First-principles data

PBEsol predicts that ScAgS2 [P3m1] has an effective mass of electrons of 0.82 m₀. PBEsol predicts that Tl3RbCs2I6 [C2/m] has an effective mass of electrons of 0.41 m₀. r2SCAN gives Zn2HgBe2Te5 [I-4m2] an effective mass of electrons of 0.15 m₀. OFR2 gives ZnHg2Mg2Te5 [I-4m2] (biaxially strained by -1% in the (001) plane) an effective mass of electrons of 0.09 m₀. PBEsol predicts that InAlCs2C4O12 [P-1] (constrained to the Cs2AlGaC4O12 lattice) (remark: doubtful) has an effective mass of electrons of 1.53 m₀. rVV10 gives C8H2F4O4 [C2/m] (at 4.5 GPa) (remark: doubtful) an effective mass of electrons of 2.99 m₀. PBEsol predicts that scandium phosphate (ScPO4) [P6222] (remark: doubtful) has an effective mass of electrons of 3.03 m₀. HSE06 predicts that AgAlS2 [P3m1] has an effective mass of electrons of 0.22 m₀.